Calculated properties

r2SCAN+rVV10 with HSE06 band edges gives P63mc GaN(11-20) on F-43m ZnS(110), fit 2 an E_v(GaN) - E_v(ZnS) of -0.564 eV and an E_c(GaN) - E_c(ZnS) of -0.768 eV. r2SCAN+rVV10 with HSE06 band edges predicts that the AlGaN₂(100) (Pmc2₁) [wurtzite (11-20)]/disilicon dinitride oxide (100) (Cmc2₁) interface, coincidence cell 3 has an E_v(AlGaN₂) - E_v(Si₂N₂O) of 0.132 eV and an E_c(AlGaN₂) - E_c(Si₂N₂O) of -2.13 eV. r2SCAN+rVV10 with HSE06 band edges gives the magnesium oxide (100) (Fm3̄m)/cadmium tin arsenide (100) (I4̄2d) interface an E_v(MgO) - E_v(CdSnAs₂) of -1.56 eV and an E_c(MgO) - E_c(CdSnAs₂) of 4.94 eV. r2SCAN+rVV10 with HSE06 band edges gives P-4m2 Ga2AsP(100) [zincblende (110)] on I4/mmm Ca4Sb2O(001) an E_v(Ga₂AsP) - E_v(Ca₄Sb₂O) of -0.350 eV and an E_c(Ga₂AsP) - E_c(Ca₄Sb₂O) of 0.0453 eV. r2SCAN+rVV10 with HSE06 band edges gives the aluminum arsenide (110) (F4̄3m)/barium magnesium tungstate (100) (Fm3̄m) interface, coincidence cell 3 an E_v(AlAs) - E_v(Ba₂MgWO₆) of 3.22 eV and an E_c(AlAs) - E_c(Ba₂MgWO₆) of 0.915 eV. r2SCAN+rVV10 with HSE06 band edges gives the lithium antimonide (100) (Fm3̄m)/beryllium selenide (100) (F4̄3m) interface, coincidence cell 2 an E_v(Li₃Sb) - E_v(BeSe) of 1.60 eV and an E_c(Li₃Sb) - E_c(BeSe) of -0.709 eV. r2SCAN+rVV10 with HSE06 band edges predicts that the rubidium fluoride (100) (Fm3̄m)/Bi₂GeO₅(100) (Cmc2₁) interface has an E_v(RbF) - E_v(Bi₂GeO₅) of -1.83 eV and an E_c(RbF) - E_c(Bi₂GeO₅) of 2.38 eV. r2SCAN+rVV10 with HSE06 band edges gives F-43m CuCl(110) on Pmc21 AlGaN2(100) [wurtzite (11-20)], fit 2 an E_v(CuCl) - E_v(AlGaN₂) of 0.957 eV and an E_c(CuCl) - E_c(AlGaN₂) of -1.07 eV. r2SCAN+rVV10 with HSE06 band edges predicts that the barium magnesium fluoride (010) (Cmc2₁)/strontium fluoride (110) (Fm3̄m) interface has an E_v(BaMgF₄) - E_v(SrF₂) of -0.263 eV and an E_c(BaMgF₄) - E_c(SrF₂) of 0.130 eV. r2SCAN+rVV10 with HSE06 band edges predicts that the indium niobate (010) (P2/c)/indium tantalate (010) (P2/c) interface has an E_v(InNbO₄) - E_v(InTaO₄) of -0.00781 eV and an E_c(InNbO₄) - E_c(InTaO₄) of -0.498 eV. r2SCAN+rVV10 with HSE06 band edges gives the sodium bromide (110) (Fm3̄m)/Sr₂PdO₃(001) (Immm) interface, coincidence cell 2 an E_v(NaBr) - E_v(Sr₂PdO₃) of -2.09 eV and an E_c(NaBr) - E_c(Sr₂PdO₃) of 1.21 eV. r2SCAN+rVV10 with HSE06 band edges gives P42/mnm MgF2(110) on I41/amd HfSiO4(100) an E_v(MgF₂) - E_v(HfSiO₄) of -1.54 eV and an E_c(MgF₂) - E_c(HfSiO₄) of 0.799 eV. r2SCAN+rVV10 with HSE06 band edges predicts that the YAG(110) (Ia3̄d)/bismuth oxyselenide (103) (I4/mmm) interface has an E_v(Y₃Al₅O₁₂) - E_v(Bi₂O₂Se) of -1.93 eV and an E_c(Y₃Al₅O₁₂) - E_c(Bi₂O₂Se) of 3.37 eV. r2SCAN+rVV10 with HSE06 band edges gives the lithium fluoride (100) (Fm3̄m)/boron arsenide (110) (F4̄3m) interface an E_v(LiF) - E_v(BAs) of -4.17 eV and an E_c(LiF) - E_c(BAs) of 5.93 eV. r2SCAN+rVV10 with HSE06 band edges gives the cadmium telluride (110) (F4̄3m)/rubidium iodide (110) (Fm3̄m) interface an E_v(CdTe) - E_v(RbI) of 1.15 eV and an E_c(CdTe) - E_c(RbI) of -2.17 eV. In the lab, the interface of SrTiO3 with BaTiO3 shows a valence band offset of 0 eV (in size). r2SCAN+rVV10 with HSE06 band edges gives the strontium titanate (100) (Pm3̄m)/barium titanate (100) (P4mm) interface an E_v(SrTiO₃) - E_v(BaTiO₃) of -0.000972 eV and an E_c(SrTiO₃) - E_c(BaTiO₃) of 0.0502 eV.